First-principles data

[r2SCAN] orthorhombic Ga4Ir2ScEr (Amm2): mean atomic volume = 17 A^3/atom
[r2SCAN] orthorhombic SnCdNd (Pnma): ρ_calc = 7.80 g cm⁻³, energy above the convex hull of competing phases = 38 meV atom⁻¹, D(EF) = 0.58 per eV per atom
[our DFT code (r2SCAN)] zinc-doped GaAs with a dopant concentration of 10^18.2 cm⁻³, annealed at 475 °C after growth at 640 °C, an anion share of 0.4 and a hydrogen partial pressure of 10^−1 bar (remark: in holes, at the solubility limit): log10 of the doping limit in cm⁻³ = 20.33
[HSE06+D3] Cu2Al2SeS3 (Pm): calculated minimum direct band gap = 2.91 eV, ρ_calc = 3.96 g cm⁻³
[r2SCAN] orthorhombic DyCa2Si3(310) slab (Pnma): E_vac − EF = 3.3 eV
[r2SCAN+rVV10] cubic In3Ac(211) slab (Pm-3m): E_vac − EF = 3.5 eV
[PBE] hexagonal caesium platinide(0001) slab (P63/mmc): surface formation energy = 0.1 J/m²
[VASP (PBEsol with hybrid band edges)] GaSb with Zn impurities at 10^20.4 cm⁻³, grown at 700 °C under conditions corresponding to 1 on a scale from anion-poor (0) to anion-rich (1): log10 p (cm^-3) = 20.39, acceptor level above the valence band maximum = 0.0107 eV, log10 of the solid solubility limit in atoms/cm³ = 20.52, solute supersaturation Δμ = -0.0768 eV